First-principles data

r2SCAN on r2SCAN+rVV10 geometries gives a C atom (in a molecule with no bond to the surface; bonded to 3 H and Hf; one of 2 alike) of intact adsorbed HfCp2Me2 on amorphous Al2O3 with 7.2 OH per nm² (coverage 0.90 per nm²) (remark: one small patch, and a learned potential made the glass; the surface is metastable, as it has a lower form) a Bader atomic charge q(C) in the electronic ground state of -0.47 e, a Bader atomic charge q(C) in the core-hole final state, hole charge counted of -1.21 e, a core-hole-induced increase in the adsorbate's Bader electron count (overestimates CT) of 0.05 and a peak-to-peak variation of the initial-state carbon 1s shift among like atoms of 0.32 eV.
r2SCAN on r2SCAN+rVV10 geometries predicts that a C atom (bonded to 3 H and N; one of 8 alike) of intact adsorbed Sn(NMe2)4 on clean TiN(100) slab (adsorbate coverage of 0.86 per nm²) (remark: at best metastable, as a reacted form is lower) has a Bader atomic charge q(C) in the electronic ground state of 0.34 e and a peak-to-peak variation of the initial-state carbon 1s shift among like atoms of 0.47 eV.
r2SCAN on r2SCAN+rVV10 geometries gives a C atom (bonded to 3 H and C; one of 3 alike) of intact adsorbed GaEt3 on bare W(110) (coverage 0.88 per nm²) (remark: at best metastable, as a reacted form is lower) a Bader atomic charge q(C) in the electronic ground state of -0.02 e, a Bader atomic charge q(C) in the core-hole final state, hole charge counted of -1.10 e and a core-hole-induced increase in the adsorbate's Bader electron count (overestimates CT) of 0.50.
r2SCAN on r2SCAN+rVV10 geometries predicts that a C atom (in C8H19HfN2O2; bonded to 3 H and C; C-C 1.53 Å; one of 2 alike) of the adsorbed product of the step O-Hf(NEtMe)3* + AcOH → O-Hf(NEtMe)2(OAc)* + HNEtMe (earlier: Hf(NEtMe)4 binds at O-H and loses NEtMe as HNEtMe) on α-cristobalite SiO2(101) with 4.9 single silanols per nm² (coverage 0.61 per nm²) (remark: the product may have lower forms) has a Bader atomic charge q(C) in the electronic ground state of 0.04 e, a Bader atomic charge q(C) in the core-hole final state, hole charge counted of -1.08 e, a core-hole-induced increase in the adsorbate's Bader electron count (overestimates CT) of 0.05 and a peak-to-peak variation of the initial-state carbon 1s shift among like atoms of 0.07 eV.
r2SCAN on r2SCAN+rVV10 geometries gives a C atom (bonded to 3 H and N; one of 6 alike) of intact adsorbed HfCp(NMe2)3 on bare β-Si3N4(0001) (coverage 0.67 per nm²) (remark: the surface is metastable, as it has a lower form; partly dissociated, with a bond stretched by over 18%; at best metastable, as a reacted form is lower) a Bader atomic charge q(C) in the electronic ground state of 0.38 e, a Bader atomic charge q(C) in the core-hole final state, hole charge counted of -0.74 e, a core-hole-induced increase in the adsorbate's Bader electron count (overestimates CT) of 0.21 and a peak-to-peak variation of the initial-state carbon 1s shift among like atoms of 0.47 eV.
r2SCAN on r2SCAN+rVV10 geometries gives a C atom (bonded to H, 2 C and Mg; C-C 1.39 to 1.49 Å, C-Mg 2.28 Å) of intact adsorbed MgCp2 on F-terminated m-HfO2(-111) (18.3 F nm⁻²) (adsorbate coverage of 0.76 per nm²) (remark: the surface is metastable, as it has a lower form; partly dissociated, with a bond stretched by over 18%; a bond of the surface opens) a Bader atomic charge q(C) in the electronic ground state of -0.23 e, a Bader atomic charge q(C) in the core-hole final state, hole charge counted of -1.30 e and a core-hole-induced increase in the adsorbate's Bader electron count (overestimates CT) of 0.16.
r2SCAN on r2SCAN+rVV10 geometries gives a C atom (bonded to 2 F and 2 C; one of 4 alike) of intact adsorbed octafluorocyclobutane on bare (-111) surface of monoclinic ZrO2 (adsorbate coverage of 0.75 per nm²) a Bader atomic charge q(C) in the electronic ground state of 1.31 e, a Bader atomic charge q(C) in the core-hole final state, hole charge counted of 0.41 e, a core-hole-induced increase in the adsorbate's Bader electron count (overestimates CT) of 0.08 and a peak-to-peak variation of the initial-state carbon 1s shift among like atoms of 0.22 eV.
r2SCAN on r2SCAN+rVV10 geometries predicts that a C atom (in CHO2; bonded to H and 2 O) of reacted HCOOH (split into CHO2 (on Ga) and H (on O)) on bare β-Ga2O3 (010) surface (adsorbate coverage of 0.73 per nm²) (remark: the surface is metastable, as it has a lower form; other products may be lower; less sure, as electrons probably drifted into a level that the hole pulls down) has a Bader atomic charge q(C) in the core-hole final state, hole charge counted of 0.53 e and a core-hole-induced increase in the adsorbate's Bader electron count (overestimates CT) of 0.43.
r2SCAN on r2SCAN+rVV10 geometries gives a C atom (in C2H5O; bonded to 3 H and C) of reacted EtOH (split into C2H5O (on Ta) and H (on Ta)) on bare θ-TaN(0001), ending in Ta (adsorbate coverage of 1.12 per nm²) (remark: the surface is metastable, as it has a lower form; other products may be lower) a Bader atomic charge q(C) in the electronic ground state of -0.03 e, a Bader atomic charge q(C) in the core-hole final state, hole charge counted of -1.17 e and a core-hole-induced increase in the adsorbate's Bader electron count (overestimates CT) of 0.33.
r2SCAN on r2SCAN+rVV10 geometries gives a C atom (in C2H5; bonded to 3 H and C) of reacted AlEt3 (split into C4H10AlF (with F from the slab, on F) and C2H5 (on Si)) on fluorine-passivated Si(100)-2×1 surface with a single F on every dimer atom (adsorbate coverage of 0.85 per nm²) (remark: other products may be lower) a Bader atomic charge q(C) in the electronic ground state of 0.07 e, a Bader atomic charge q(C) in the core-hole final state, hole charge counted of -1.10 e and a core-hole-induced increase in the adsorbate's Bader electron count (overestimates CT) of 0.20.
r2SCAN on r2SCAN+rVV10 geometries gives a C atom (in C8H24N4Ta; bonded to 3 H and N; one of 8 alike) of reacted Ta(NMe2)5 (split into C8H24N4Ta (on Ge) and C2H6N (on Ge)) on adsorbate-free Ge(100) with buckled Ge-Ge dimers in a p(2×2) arrangement (adsorbate coverage of 0.78 per nm²) (remark: other products may be lower) a Bader atomic charge q(C) in the electronic ground state of 0.39 e, a Bader atomic charge q(C) in the core-hole final state, hole charge counted of -0.76 e, a core-hole-induced increase in the adsorbate's Bader electron count (overestimates CT) of 0.29 and a peak-to-peak variation of the initial-state carbon 1s shift among like atoms of 0.48 eV.
r2SCAN on r2SCAN+rVV10 geometries gives a C atom (in C6H5CoO; bonded to H, 2 C and Co; one of 5 alike) of the adsorbed product of the step CoCp(CO)2 → Co(C5H5)(CO)* + CO* on adsorbate-free Cu(111) (adsorbate coverage of 1.14 per nm²) (remark: not fully relaxed in its magnetic state; the product may have lower forms) a Bader atomic charge q(C) in the electronic ground state of -0.11 e, a Bader atomic charge q(C) in the core-hole final state, hole charge counted of -1.25 e, a core-hole-induced increase in the adsorbate's Bader electron count (overestimates CT) of 0.77 and a peak-to-peak variation of the initial-state carbon 1s shift among like atoms of 0.11 eV.
r2SCAN on r2SCAN+rVV10 geometries gives a C atom (bonded to O and 2 C, and to O of the surface) of intact adsorbed hexafluoroacetylacetone (enol) on bare anatase TiO2(101) (coverage 0.86 per nm²) (remark: at best metastable, as a reacted form is lower) a Bader atomic charge q(C) in the electronic ground state of 1.14 e, a Bader atomic charge q(C) in the core-hole final state, hole charge counted of -0.01 e and a core-hole-induced increase in the adsorbate's Bader electron count (overestimates CT) of 0.62.
DFT (r2SCAN) gives a F–Mg defect pair (F_C–Mg_Si) in 4H-SiC (4H stacking, q = -1, on lattice sites C (4 × Si, d = 1.89 Å) and Si (4 × C, d = 1.89–1.90 Å)) an average partial charge from Bader analysis of 2 carbon atoms 2.3 Å away from the defect center of -2.75 e, a Bader charge on a single Si atom at 2.5 Å from the defect centre of 2.86 e, an average partial charge from Bader analysis of 2 silicon atoms 2.7 Å away from the defect center of 2.02 e, a Bader charge on a single C atom at 2.8 Å from the defect centre of -2.76 e, an average partial charge from Bader analysis of 2 silicon atoms 2.9 Å away from the defect center of 2.75 e and an average partial charge from Bader analysis of 2 carbon atoms 3.1 Å away from the defect center of -2.76 e.
DFT (r2SCAN) gives an added carbon atom in amorphous Ru80P20 (in a single cell, at the most stable site, nearest Ru atoms at 2.00, 2.01, 2.02, 2.08, 2.10, 2.24 Å) (remark: a learned potential made the glass) a partial charge on carbon from Bader analysis of -0.81 e, an approximate partial atomic volume of carbon of 5.9 Å3 and a largest displacement magnitude among host atoms (on Ru) of 0.23 Å.